r2SCAN+rVV10 predicts that initially bare Ag(111), after adsorbing 4.6 Cl per nm² (0.86 nm² cell) (remark: from a provisional projection) has an avg. ICOHP (Ag–Ag back bonds, intact), before modification, surface Ag binding 1 added Cl of -0.62 eV and a mean ICOHP of the intact Ag–Ag back bonds after modification, for surface Ag bonded to 1 added Cl of -0.59 eV.